We ran DFT (r2SCAN) on Pd₇P₃ (R3̄, #148) and found that its interband ε2 (0.5 eV) is 71, its interband ε2 (0.75 eV) is 53, its interband ε2 (1 eV) is 41, its interband ε2 (1.25 eV) is 29, its interband ε2 (1.5 eV) is 23 and its interband ε2 (2 eV) is 15. We ran r2SCAN+rVV10 on La3CoBi (Pm-3m) and found that its interband ε2 (3 eV) is 16 and its interband ε2 (5 eV) is 8.0. We ran DFT (r2SCAN) on CaLaPd₅Ge₂ (P4/mmm, #123) and found that its interband ε2 (3 eV) is 8.9 and its interband ε2 (5 eV) is 7.1. We ran DFT (r2SCAN) on Ca₂Pd₃AuSn₄ (P4̄m2, #115) and found that its interband ε2 (0.5 eV) is 75, its interband ε2 (0.75 eV) is 39, its interband ε2 (1 eV) is 26, its interband ε2 (1.25 eV) is 22, its interband ε2 (1.5 eV) is 20 and its interband ε2 (2 eV) is 8.9. When Sc6FeAs2 (P-62m) is calculated with DFT (r2SCAN), the interband ε2 (0.5 eV) is 42, the interband ε2 (0.75 eV) is 33, the interband ε2 (1 eV) is 29, the interband ε2 (1.25 eV) is 26, the interband ε2 (1.5 eV) is 21 and the interband ε2 (2 eV) is 14. We ran DFT (r2SCAN) on La₂Mg₄IrCu (Amm2, #38) and found that its interband ε2 (0.5 eV) is 64, its interband ε2 (0.75 eV) is 44, its interband ε2 (1 eV) is 30, its interband ε2 (1.25 eV) is 28, its interband ε2 (1.5 eV) is 25 and its interband ε2 (2 eV) is 21. We ran DFT (r2SCAN) on Na₃Cu₄S₄ (Pbam, #55) and found that its interband ε2 (3 eV) is 2.1 and its interband ε2 (5 eV) is 4.9. When Ba₄SrIn₅Sn (P6̄m2, #187) is calculated with DFT (r2SCAN), the interband ε2 (0.5 eV) is 19, the interband ε2 (0.75 eV) is 18, the interband ε2 (1 eV) is 33, the interband ε2 (1.25 eV) is 32, the interband ε2 (1.5 eV) is 24 and the interband ε2 (2 eV) is 21. When ErIrGa (Pnma, #62) is calculated with DFT (r2SCAN), the interband ε2 (0.5 eV) is 59, the interband ε2 (0.75 eV) is 49, the interband ε2 (1 eV) is 42, the interband ε2 (1.25 eV) is 33, the interband ε2 (1.5 eV) is 22 and the interband ε2 (2 eV) is 17. We ran DFT (r2SCAN) on SmPt₃B (P4mm, #99) and found that its interband ε2 (0.5 eV) is 12, its interband ε2 (0.75 eV) is 23, its interband ε2 (1 eV) is 33, its interband ε2 (1.25 eV) is 34, its interband ε2 (1.5 eV) is 35 and its interband ε2 (2 eV) is 36. When Au2Ge2Bi (I4/mmm) is calculated with DFT (r2SCAN), the interband ε2 (3 eV) is 11 and the interband ε2 (5 eV) is 5.7. When Yb₅Pb₃ (P6₃/mcm, #193) is calculated with DFT (r2SCAN), the interband ε2 (3 eV) is 11 and the interband ε2 (5 eV) is 7.2. When Nb₃Rh (Fm3̄m, #225) is calculated with DFT (r2SCAN), the interband ε2 (0.5 eV) is 61, the interband ε2 (0.75 eV) is 62, the interband ε2 (1 eV) is 88, the interband ε2 (1.25 eV) is 69, the interband ε2 (1.5 eV) is 82 and the interband ε2 (2 eV) is 46. We ran DFT (r2SCAN) on Ca₂AgAu₃ (Cm, #8) and found that its interband ε2 (3 eV) is 5.8 and its interband ε2 (5 eV) is 5.0. When HgZnF₅ (C2/c, #15) is calculated with DFT (r2SCAN), the interband ε2 (0.5 eV) is 9.8, the interband ε2 (0.75 eV) is 4.3, the interband ε2 (1 eV) is 2.7, the interband ε2 (1.25 eV) is 2.5, the interband ε2 (1.5 eV) is 2.1 and the interband ε2 (2 eV) is 1.6. When Y₄Bi₃P (Cmmm, #65) is calculated with r2SCAN+rVV10, the interband ε2 (3 eV) is 14 and the interband ε2 (5 eV) is 9.8.